methylated a-SiO2 representing SiOCH, with surface densities of 2.8 nm⁻² for Si-CH3 and 1.4 nm⁻² for OH, inhibitor layer of bis(dimethylamino)dimethylsilane (bound by SiMe2(NMe2)2 + H* → SiC4H12N* + C2H7N), A = 1.45 nm² per cell
functional: r²SCAN+rVV10
remark: this method missed its lab check on layers' densities and losses; another form might fill its gaps; one patch of a glass that a learned potential made; the slab may have a lower form
saturation coverage, until sites run out or further molecules gain over 0.5 eV less than the first: 0.7 molecules per nm²